First-principles data

PtNiP (Pmn21) / DFT-r2SCAN / interband ε2 (0.5 eV) 70 / interband ε2 (0.75 eV) 71 / interband ε2 (1 eV) 43 / interband ε2 (1.25 eV) 26 / interband ε2 (1.5 eV) 21 / interband ε2 (2 eV) 18
Cu3SiSeS3 (Cm) / DFT-r2SCAN / interband ε2 (0.5 eV) 16 / interband ε2 (0.75 eV) 7.3 / interband ε2 (1 eV) 3.5 / interband ε2 (1.25 eV) 1.4 / interband ε2 (1.5 eV) 1.1 / interband ε2 (2 eV) 0.41
Sn2Au3Pd4 (C2/m) / DFT-r2SCAN / interband ε2 (0.5 eV) 60 / interband ε2 (0.75 eV) 43 / interband ε2 (1 eV) 26 / interband ε2 (1.25 eV) 21 / interband ε2 (1.5 eV) 14 / interband ε2 (2 eV) 10
CuSr2P2 (C2/m) / DFT-r2SCAN / interband ε2 (3 eV) 11 / interband ε2 (5 eV) 6.6
FeMn3 (Cmmm) / DFT-r2SCAN / interband ε2 (0.5 eV) 56 / interband ε2 (0.75 eV) 46 / interband ε2 (1 eV) 33 / interband ε2 (1.25 eV) 28 / interband ε2 (1.5 eV) 33 / interband ε2 (2 eV) 29
Ni4HfB4 (P42/nmc) / DFT-r2SCAN / interband ε2 (0.5 eV) 44 / interband ε2 (0.75 eV) 35 / interband ε2 (1 eV) 41 / interband ε2 (1.25 eV) 28 / interband ε2 (1.5 eV) 19 / interband ε2 (2 eV) 23
Zr2CuSi4 (Cmcm) / DFT-r2SCAN / interband ε2 (0.5 eV) 34 / interband ε2 (0.75 eV) 35 / interband ε2 (1 eV) 38 / interband ε2 (1.25 eV) 29 / interband ε2 (1.5 eV) 26 / interband ε2 (2 eV) 23
CuSbTe (C2/m) / r2SCAN+rVV10 / interband ε2 (0.5 eV) 4.1 / interband ε2 (0.75 eV) 3.4 / interband ε2 (1 eV) 4.0 / interband ε2 (1.25 eV) 5.8 / interband ε2 (1.5 eV) 6.4 / interband ε2 (2 eV) 13